| formula | space group | method | result |
|---|---|---|---|
| hexagonal CuGaLa | P-6m2, No. 187 | DFT (r2SCAN) | unscreened Drude plasma energy 3.06 eV; lowest plasmon energy ħω_pl 12.66 eV; localised surface plasmon Q factor (−ε1/ε2) for 633 nm light 0.33; solar absorptance αs (opaque) 44 %; light transmittance τv of a 10 nm layer 32 %; hyperbolic window width 0.00 eV |
| MoCoGa | I4mm | DFT (r2SCAN) | unscreened Drude plasma energy 4.41 eV; smallest principal Drude plasma energy ħω_p 3.29 eV; lowest plasmon energy ħω_pl 20.63 eV; solar absorptance αs (opaque) 42 %; light transmittance τv of a 10 nm layer 15 %; hyperbolic window width 0.00 eV |
| monoclinic NbTa2Te6 | C2/m, No. 12 | r²SCAN+rVV10 | unscreened Drude plasma energy 2.23 eV; smallest principal Drude plasma energy ħω_p 1.32 eV; lowest plasmon energy ħω_pl 19.41 eV; solar absorptance αs (opaque) 57 %; light transmittance τv of a 10 nm layer 37 %; hyperbolic window width 0.00 eV |
| hexagonal AsPt2Te | P-6m2, No. 187 | DFT (r2SCAN) | unscreened Drude plasma energy 6.43 eV; smallest principal Drude plasma energy ħω_p 6.05 eV; lowest plasmon energy ħω_pl 11.53 eV; localised surface plasmon Q factor (−ε1/ε2) for 633 nm light 0.61; solar absorptance αs (opaque) 27 %; light transmittance τv of a 10 nm layer 24 % |
| tetragonal FeMn2 | I4/mmm, No. 139 | DFT (r2SCAN) | unscreened Drude plasma energy 3.42 eV; smallest principal Drude plasma energy ħω_p 3.35 eV; lowest plasmon energy ħω_pl 10.93 eV; localised surface plasmon Q factor (−ε1/ε2) for 633 nm light 0.47; solar absorptance αs (opaque) 39 %; light transmittance τv of a 10 nm layer 27 % |
| PrPd2As2 | I4/mmm | DFT (r2SCAN) | unscreened Drude plasma energy 4.45 eV; smallest principal Drude plasma energy ħω_p 4.11 eV; lowest plasmon energy ħω_pl 14.16 eV; solar absorptance αs (opaque) 46 %; light transmittance τv of a 10 nm layer 33 %; hyperbolic window width 0.00 eV |
| tetragonal NbPt8 | I4/mmm, No. 139 | DFT (r2SCAN) | unscreened Drude plasma energy 5.74 eV; smallest principal Drude plasma energy ħω_p 5.64 eV; localised surface plasmon Q factor (−ε1/ε2) for 633 nm light 0.19; solar absorptance αs (opaque) 31 %; light transmittance τv of a 10 nm layer 12 %; hyperbolic window width 0.00 eV |
| La2MgCBi | P4/mmm | r²SCAN+rVV10 | unscreened Drude plasma energy 3.40 eV; smallest principal Drude plasma energy ħω_p 3.07 eV; lowest plasmon energy ħω_pl 10.77 eV; solar absorptance αs (opaque) 58 %; light transmittance τv of a 10 nm layer 34 %; hyperbolic window width 0.00 eV |
| hexagonal BGeMo2 | P63/mmc, No. 194 | DFT (r2SCAN) | unscreened Drude plasma energy 4.75 eV; smallest principal Drude plasma energy ħω_p 4.58 eV; lowest plasmon energy ħω_pl 21.82 eV; localised surface plasmon Q factor (−ε1/ε2) for 633 nm light 0.02; solar absorptance αs (opaque) 47 %; light transmittance τv of a 10 nm layer 28 % |
| orthorhombic Au2Ga3Mg | Immm, No. 71 | DFT (r2SCAN) | unscreened Drude plasma energy 5.29 eV; smallest principal Drude plasma energy ħω_p 4.23 eV; lowest plasmon energy ħω_pl 14.00 eV; localised surface plasmon Q factor (−ε1/ε2) for 633 nm light 0.46; solar absorptance αs (opaque) 29 %; light transmittance τv of a 10 nm layer 16 % |
| tetragonal AuPt2Rh | P4/mmm, No. 123 | DFT (r2SCAN) | unscreened Drude plasma energy 6.53 eV; smallest principal Drude plasma energy ħω_p 6.06 eV; localised surface plasmon Q factor (−ε1/ε2) for 633 nm light 0.75; solar absorptance αs (opaque) 26 %; light transmittance τv of a 10 nm layer 18 %; hyperbolic window width 0.00 eV |
| tetragonal Al5NiSc | P4/mmm, No. 123 | DFT (r2SCAN) | unscreened Drude plasma energy 5.06 eV; smallest principal Drude plasma energy ħω_p 3.55 eV; lowest plasmon energy ħω_pl 16.03 eV; solar absorptance αs (opaque) 44 %; light transmittance τv of a 10 nm layer 16 %; hyperbolic window width 0.00 eV |